{"formula": "polar orthorhombic (Pca21) ZrO2 with Ti on 6.25% of the cation sites", "case": "(111) film at -3% biaxial strain, one quasi-random Zr30Ti2O64 cell, single domain, axis 1 the long one and 3 along the polarization as counted from fluorite", "xc": "DFT (r2SCAN)", "remark": "not checked against measurements", "elastic stiffness C44 [GPa]": 87, "elastic stiffness C55 [GPa]": 94, "elastic stiffness C66 [GPa]": 132}
{"formula": "neon–rubidium neutral-atom pair in isolation", "case": "lowest electronic state found, relative to the separated-atom limit", "xc": "scalar-relativistic MP2", "remark": "not checked against measurements", "interatomic potential energy U(r) at r = 0.2 Å [eV]": 7142.7, "interatomic potential energy U(r) at r = 0.25 Å [eV]": 4512.3, "interatomic potential energy U(r) at r = 0.3 Å [eV]": 2963.7, "interatomic potential energy U(r) at r = 0.35 Å [eV]": 2019.1, "interatomic potential energy U(r) at r = 0.4 Å [eV]": 1425.7, "interatomic potential energy U(r) at r = 0.45 Å [eV]": 1041.5}
{"formula": "monoclinic HfO2", "sg": "P21/c", "case": "W on Hf's site", "xc": "hybrid DFT (HSE06)", "remark": "spin-orbit coupling matters here, and is left out; less sure for a partly filled d or f shell; a charge may not be stable; the host's gap may be too narrow", "(0/-) charge transition level above the VBM [eV]": 5.24, "(0/-) charge transition level below the CBM [eV]": 0.44, "(-/2-) charge transition level above the VBM [eV]": 5.46, "(-/2-) charge transition level below the CBM [eV]": 0.22}
{"formula": "TiO2:La,H (rutile, 1 La_Ti + 1 H_i in 8 f.u.)", "case": "lowest-energy configuration in the search, zero-stress geometry, symmetry P1, a ≤ b along the parent rutile axes", "xc": "r2SCAN+rVV10", "remark": "not checked against measurements; the rutile cell is partly reconstructed", "unit-cell dimension a [Å]": 4.896, "cell length b [Å]": 4.983, "lattice constant c [Å]": 2.987, "formula-unit volume [Å3]": 36.00, "maximum deviation of the cell angles from 90° [deg]": 8.9}
{"formula": "adlayer of TiCp on Al-terminated γ-TiAl(110)", "case": "simulation cell of 1.83 nm² in the surface plane", "xc": "RPBE//rev-vdW-DF2", "remark": "not checked against measurements; at best metastable in rev-vdW-DF2; a forced packing, past saturation", "average formation energy per adsorbate at a coverage of 4.9 nm⁻², relative to bulk Ti and gas-phase CH4 and H2 [eV]": 6.45}
{"formula": "polar Pca2₁ Hf0.5Zr0.5O2 containing Gd on 6.25% of cation sites together with compensating O-site vacancies on 1.56% of O sites", "case": "(111) film, -1% biaxial strain, Hf15Zr15Gd2O63 SQS cell, single domain, axis 1 = long axis, axis 3 ∥ P (fluorite reference)", "xc": "r2SCAN+rVV10", "remark": "not checked against measurements", "effective d33 of a film clamped by its substrate, along the film normal [pm/V]": -3.04}
{"formula": "2,2,6,6-tetramethyl-3,5-heptanedione (enol) adsorbed on TiN(111), with a full layer of NH in the places of the next N", "case": "coverage 0.68 per nm², intact", "xc": "r2SCAN+rVV10", "remark": "an idealized termination", "adsorbate charge state from Bader charge analysis (net charge, electron gain negative) [e]": -0.04, "ΔWF on adsorption [eV]": -0.16}
{"formula": "zinc-blende Ge0.5Si0.5", "case": "Sr atom occupying a Ge lattice site (SrGe)", "xc": "hybrid DFT (HSE06)", "remark": "not converged with the cell's size", "zero-phonon line for electron capture in charge state 0 [eV]": 0.66, "lattice relaxation energy for electron capture by the 0 charge state [eV]": 0.16, "mean energy of the phonons coupled to electron capture by a center of charge 0 [meV]": 25, "lower-bound Huang-Rhys factor for capture of an electron by the defect with charge 0": 6.5, "classical nonradiative multiphonon (NMP) barrier for electron capture in charge state 0 [eV]": 0.38, "PL band maximum ħω_max for radiative capture of a CBM electron in charge state 0 [eV]": 0.49}